DFT results

| Formula | Case | Functional | Remark | Result |
|---|---|---|---|---|
| gaseous GeOCl | name: chlorooxogermanium | PBE0-D3(BJ)//ωB97X-D3(BJ) | not checked against measurements | vertical ionization energy 10.47 eV; adiabatic ionization energy 9.55 eV; vertical electron affinity 2.95 eV; adiabatic electron affinity 3.35 eV; anion vertical detachment energy 3.67 eV |
| gaseous AuCl(PH3) | name: chloro(phosphine)gold | r2SCAN-D4//ωB97X-D3(BJ) | not checked against measurements | vertical ionization energy 9.47 eV; adiabatic ionization energy 9.39 eV; vertical electron affinity 0.33 eV |
| gaseous FeBr(CO)3 | name: bromotricarbonyliron | ωB97M-V//ωB97X-D3(BJ) | not checked against measurements; a ground state's spin is unsure | vertical ionization energy 8.40 eV; adiabatic electron affinity 2.53 eV |
| gaseous Ti(NEt2)2 | name: bis(diethylamido)titanium | B2GP-PLYP-D3(BJ)//ωB97X-D3(BJ) | not checked against measurements | vertical ionization energy 5.55 eV; adiabatic ionization energy (the cation is rearranged) 5.08 eV; vertical electron affinity 0.01 eV |
| gaseous Ir(C2H4)2 | name: bis(ethylene)iridium | B2GP-PLYP-D3(BJ)//ωB97X-D3(BJ) | not checked against measurements | vertical ionization energy 7.65 eV; adiabatic electron affinity 0.94 eV; anion vertical detachment energy 1.48 eV |
| gaseous Zr(MeCp)Me(OMe) | name: methoxo(methyl)(methylcyclopentadienyl)zirconium | PBE0-D3(BJ)//ωB97X-D3(BJ) | not checked against measurements | vertical ionization energy 5.88 eV; adiabatic ionization energy 5.70 eV; vertical electron affinity 0.03 eV; adiabatic electron affinity 0.13 eV; anion vertical detachment energy 0.17 eV |
| gaseous MoCl(PMe3)2 | name: chlorobis(trimethylphosphine)molybdenum | B2GP-PLYP-D3(BJ)//ωB97X-D3(BJ) | not checked against measurements | vertical ionization energy 5.58 eV; adiabatic ionization energy 5.23 eV; vertical electron affinity 0.45 eV; adiabatic electron affinity 0.74 eV; anion vertical detachment energy 1.01 eV |
| gaseous SiMe3(iPr) | name: isopropyltrimethylsilane | B2GP-PLYP-D3(BJ)//ωB97X-D3(BJ) | not checked against measurements | vertical ionization energy 9.51 eV; adiabatic ionization energy 8.44 eV |
| gaseous SiF(NH3) | name: amminefluorosilicon | ωB97M-V//ωB97X-D3(BJ) | not checked against measurements | vertical ionization energy 5.88 eV; adiabatic ionization energy 5.78 eV; adiabatic electron affinity (the anion is in loosely held pieces) 0.23 eV; anion vertical detachment energy (the anion is in loosely held pieces) 1.08 eV |
| gaseous TaCl(NMe2) | name: chloro(dimethylamido)tantalum | B2GP-PLYP-D3(BJ)//ωB97X-D3(BJ) | not checked against measurements; a ground state's spin is unsure | vertical ionization energy 6.67 eV; adiabatic ionization energy 6.51 eV; adiabatic electron affinity 0.71 eV; anion vertical detachment energy 1.08 eV |
| gaseous GeCl3(NEtMe) | name: trichloro(ethylmethylamino)germane | PBE0-D3(BJ)//ωB97X-D3(BJ) | not checked against measurements | vertical ionization energy 8.82 eV; adiabatic electron affinity 1.40 eV; anion vertical detachment energy 3.08 eV |
| gaseous FeCpMe(CO) | name: carbonyl(cyclopentadienyl)(methyl)iron | PBE0-D3(BJ)//ωB97X-D3(BJ) | not checked against measurements | vertical ionization energy 7.34 eV; vertical electron affinity 0.69 eV; adiabatic electron affinity 0.96 eV; anion vertical detachment energy 1.05 eV |
| gaseous OsI2 | name: osmium diiodide | PBE0-D3(BJ)//ωB97X-D3(BJ) | not checked against measurements | vertical ionization energy 8.41 eV; adiabatic ionization energy 8.38 eV; adiabatic electron affinity 2.82 eV |
| gaseous Fe(iPr-amd) | name: (N,N'-diisopropylacetamidinato)iron | PBE0-D3(BJ)//ωB97X-D3(BJ) | not checked against measurements; a ground state's spin is unsure | vertical ionization energy 5.97 eV; adiabatic ionization energy 5.67 eV; vertical electron affinity 0.25 eV; adiabatic electron affinity 0.38 eV |
| gaseous Zn(NMe2) | name: (dimethylamido)zinc | B2GP-PLYP-D3(BJ)//ωB97X-D3(BJ) | not checked against measurements | vertical ionization energy 7.51 eV; adiabatic ionization energy 7.25 eV; vertical electron affinity 1.15 eV; adiabatic electron affinity 1.35 eV; anion vertical detachment energy 1.55 eV |
| gaseous CuCp | name: (cyclopentadienyl)copper | ωB97M-V//ωB97X-D3(BJ) | not checked against measurements | vertical ionization energy 7.67 eV; adiabatic ionization energy 7.52 eV; vertical electron affinity 0.58 eV |
| gaseous CH2Br | name: bromomethyl radical | r2SCAN-D4//ωB97X-D3(BJ) | not checked against measurements | vertical ionization energy 8.86 eV; vertical electron affinity -0.02 eV; adiabatic electron affinity 0.70 eV; anion vertical detachment energy 1.57 eV |
| gaseous B(SiH3)3 | name: tris(silyl)borane | CCSD(T)//ωB97X-D3(BJ) | not checked against measurements | vertical ionization energy 9.99 eV; adiabatic ionization energy (the cation is rearranged) 8.78 eV; vertical electron affinity 1.56 eV; adiabatic electron affinity 1.94 eV; anion vertical detachment energy 2.28 eV |
| gaseous H2CS | name: thioformaldehyde | r2SCAN-D4//ωB97X-D3(BJ) | this method's mean absolute error is over its lab check's limit | vertical ionization energy 9.17 eV |
| gaseous BMeBr2 | name: dibromo(methyl)borane | B2GP-PLYP-D3(BJ)//ωB97X-D3(BJ) | - | vertical ionization energy 10.41 eV; adiabatic ionization energy 10.06 eV |
| gaseous Re(OH)2 | name: dihydroxorhenium | B2GP-PLYP-D3(BJ)//ωB97X-D3(BJ) | not checked against measurements; includes a large, rough spin-orbit shift; a ground state's spin is unsure | vertical ionization energy 8.28 eV; adiabatic electron affinity 0.89 eV |
| gaseous GaCl2(OH2) | name: aquadichlorogallium | B2GP-PLYP-D3(BJ)//ωB97X-D3(BJ) | not checked against measurements | vertical ionization energy 8.53 eV; adiabatic ionization energy 6.93 eV; vertical electron affinity 1.74 eV; adiabatic electron affinity (the anion is in loosely held pieces) 2.94 eV; anion vertical detachment energy (the anion is in loosely held pieces) 4.11 eV |
| gaseous BF3(OMe2) | name: (dimethyl ether)trifluoroboron | CCSD(T)//ωB97X-D3(BJ) | not checked against measurements | vertical ionization energy 12.39 eV; adiabatic ionization energy (the cation is in loosely held pieces) 10.36 eV; adiabatic electron affinity (the anion is in loosely held pieces) 0.95 eV; anion vertical detachment energy (the anion is in loosely held pieces) 5.57 eV |
| gaseous GeCl4(NMe3) | name: tetrachloro(trimethylamine)germanium | r2SCAN-D4//ωB97X-D3(BJ) | not checked against measurements | vertical ionization energy 9.67 eV; adiabatic ionization energy (the cation is in loosely held pieces) 7.41 eV; vertical electron affinity 0.84 eV; adiabatic electron affinity (the anion is in loosely held pieces) 2.15 eV; anion vertical detachment energy (the anion is in loosely held pieces) 3.12 eV |
| gaseous SiFBrI2 | name: bromofluorodiiodosilane | ωB97M-V//ωB97X-D3(BJ) | - | vertical ionization energy 9.84 eV; adiabatic ionization energy 9.55 eV |
| gaseous Y(OMe)3 | name: trimethoxoyttrium | B2GP-PLYP-D3(BJ)//ωB97X-D3(BJ) | not checked against measurements | vertical ionization energy 9.09 eV; adiabatic ionization energy 8.77 eV; vertical electron affinity 0.22 eV; adiabatic electron affinity 0.42 eV; anion vertical detachment energy 0.63 eV |
| gaseous SiMe(OSiH3) | name: methyl(siloxo)silicon | r2SCAN-D4//ωB97X-D3(BJ) | not checked against measurements | vertical ionization energy 8.18 eV; adiabatic ionization energy 7.66 eV; vertical electron affinity 0.36 eV; adiabatic electron affinity 0.60 eV; anion vertical detachment energy 0.84 eV |
| gaseous HfBr(NMe2) | name: bromo(dimethylamido)hafnium | ωB97M-V//ωB97X-D3(BJ) | not checked against measurements; the spin-orbit correction may lower a closed shell slightly too much | vertical ionization energy 6.91 eV; adiabatic ionization energy 6.62 eV; vertical electron affinity 0.44 eV; adiabatic electron affinity 0.65 eV |
| gaseous Al(MeCp)Me2 | name: dimethyl(methylcyclopentadienyl)aluminium | B2GP-PLYP-D3(BJ)//ωB97X-D3(BJ) | not checked against measurements | vertical ionization energy 7.92 eV; adiabatic ionization energy 7.66 eV |
| gaseous Ir(C2H4) | name: (ethylene)iridium | ωB97M-V//ωB97X-D3(BJ) | not checked against measurements | vertical ionization energy 7.49 eV; adiabatic ionization energy 7.45 eV |
| gaseous MgCl(NMe2) | name: chloro(dimethylamido)magnesium | ωB97M-V//ωB97X-D3(BJ) | not checked against measurements | vertical ionization energy 7.84 eV; adiabatic ionization energy 7.58 eV; vertical electron affinity 0.06 eV; adiabatic electron affinity 0.66 eV; anion vertical detachment energy 1.33 eV |
| gaseous InMe2(NEt2) | name: (diethylamido)dimethylindium | r2SCAN-D4//ωB97X-D3(BJ) | not checked against measurements | vertical ionization energy 7.12 eV; adiabatic ionization energy 6.50 eV; adiabatic electron affinity 0.47 eV; anion vertical detachment energy 1.10 eV |